Simulation summary

r2SCAN meta-GGA predicts that defect chalcopyrite HgAl2Se4 has a Fröhlich coupling α of the electrons of 0.81, a binding of the electrons' large polaron of 17.4 meV, a mean energy of the longitudinal polar phonons of 21 meV, an electronic permittivity behind the polarons of 6.37 and a static permittivity behind the polarons of 11.0. r2SCAN+rVV10 predicts that CsH (Pm-3m) has a Fröhlich coupling α of the electrons of 1.80, a binding of the electrons' large polaron of 163.3 meV, a Fröhlich coupling α of the holes of 1.82, a binding of the holes' large polaron of 165.1 meV, a static permittivity behind the polarons of 11.4 and a mean energy of the longitudinal polar phonons of 89 meV. r2SCAN meta-GGA predicts that SnGeO3 (R-3) has a Fröhlich coupling α of the electrons of 1.98, a binding of the electrons' large polaron of 141.3 meV, a Fröhlich coupling α of the holes of 1.47, a binding of the holes' large polaron of 105.1 meV, an electronic permittivity behind the polarons of 4.12 and a static permittivity behind the polarons of 9.0. r2SCAN+rVV10 predicts that 2H-CdI2 (P-3m1) has a Fröhlich coupling α of the electrons of 2.11, a binding of the electrons' large polaron of 34.2 meV, a Fröhlich coupling α of the holes of 2.81, a binding of the holes' large polaron of 46.1 meV, a mean energy of the longitudinal polar phonons of 16 meV and a static permittivity behind the polarons of 9.8. r2SCAN+rVV10 predicts that Zn3PoBr4 (P1) has a Fröhlich coupling α of the electrons of 1.34, a binding of the electrons' large polaron of 26.7 meV, a Fröhlich coupling α of the holes of 3.91, a binding of the holes' large polaron of 81.2 meV, a mean energy of the longitudinal polar phonons of 20 meV and a static permittivity behind the polarons of 7.6. r2SCAN+rVV10 predicts that monoclinic ordered BiI2.5Cl0.5 (Cm) has a Fröhlich coupling α of the electrons of 2.15, a binding of the electrons' large polaron of 38.0 meV, a mean energy of the longitudinal polar phonons of 17 meV and a static permittivity behind the polarons of 12.1. r2SCAN meta-GGA predicts that AgZn2InSe4 (I-4) has a Fröhlich coupling α of the electrons of 0.29, a binding of the electrons' large polaron of 7.8 meV, a Fröhlich coupling α of the holes of 0.72, a binding of the holes' large polaron of 19.4 meV, a mean energy of the longitudinal polar phonons of 27 meV and an electronic permittivity behind the polarons of 7.34. r2SCAN meta-GGA predicts that CdGeO3 ilmenite has a Fröhlich coupling α of the electrons of 1.10, a binding of the electrons' large polaron of 74.6 meV, a mean energy of the longitudinal polar phonons of 67 meV, an electronic permittivity behind the polarons of 4.21 and a static permittivity behind the polarons of 12.5. r2SCAN+rVV10 predicts that CaLu2Se4 (P2/m) has a Fröhlich coupling α of the electrons of 1.41, a binding of the electrons' large polaron of 39.1 meV, a Fröhlich coupling α of the holes of 1.61, a binding of the holes' large polaron of 44.6 meV, a mean energy of the longitudinal polar phonons of 27 meV and a static permittivity behind the polarons of 13.4. r2SCAN meta-GGA gives rhombohedral Ba2BiTaO6 (R-3) a Fröhlich coupling α of the electrons of 2.06, a binding of the electrons' large polaron of 142.3 meV, an electronic permittivity behind the polarons of 5.14 and a mean energy of the longitudinal polar phonons of 67 meV. r2SCAN meta-GGA gives orthorhombic Ba2ZnP2 (Ibam) a Fröhlich coupling α of the electrons of 1.13, a binding of the electrons' large polaron of 33.8 meV, a Fröhlich coupling α of the holes of 1.55, a binding of the holes' large polaron of 46.3 meV, a mean energy of the longitudinal polar phonons of 30 meV and an electronic permittivity behind the polarons of 8.38. r2SCAN meta-GGA predicts that tetragonal SrGeN2 (I-42d) has a Fröhlich coupling α of the electrons of 1.05, a binding of the electrons' large polaron of 62.0 meV, a Fröhlich coupling α of the holes of 2.37, a binding of the holes' large polaron of 146.4 meV, an electronic permittivity behind the polarons of 5.28 and a static permittivity behind the polarons of 14.4. r2SCAN+rVV10 gives trigonal CaMg2P2 (P-3m1) a Fröhlich coupling α of the electrons of 0.93, a binding of the electrons' large polaron of 40.3 meV, a Fröhlich coupling α of the holes of 0.85, a binding of the holes' large polaron of 37.0 meV, a mean energy of the longitudinal polar phonons of 43 meV and a static permittivity behind the polarons of 13.2. r2SCAN meta-GGA predicts that HfS2 (P-3m1) has a Fröhlich coupling α of the electrons of 1.80, a binding of the electrons' large polaron of 64.1 meV, a mean energy of the longitudinal polar phonons of 35 meV, an electronic permittivity behind the polarons of 6.96 and a static permittivity behind the polarons of 24.8. r2SCAN+rVV10 predicts that Hg2GeSe4 (I-4) has a Fröhlich coupling α of the electrons of 0.45, a binding of the electrons' large polaron of 6.9 meV, a Fröhlich coupling α of the holes of 1.06, a binding of the holes' large polaron of 16.5 meV, a static permittivity behind the polarons of 17.3 and a mean energy of the longitudinal polar phonons of 15 meV. r2SCAN meta-GGA gives orthorhombic perovskite NaSbO3 a Fröhlich coupling α of the electrons of 1.77, a binding of the electrons' large polaron of 122.2 meV, a Fröhlich coupling α of the holes of 5.33, a binding of the holes' large polaron of 389.5 meV, a mean energy of the longitudinal polar phonons of 67 meV and an electronic permittivity behind the polarons of 3.89.